Calculated properties

tetragonal BiTi2V in P4/mmm
functional: DFT-PBEsol
density of states within about 0.2 eV of the Fermi level: 0.893 states/eV per atom
mean Fermi velocity: 2.898 10⁵ m/s
shear modulus (Hill average): 53.62 GPa
Young's modulus (Hill average): 140.9 GPa
elastic constant C11: 197.6 GPa
elastic constant C12: 99.42 GPa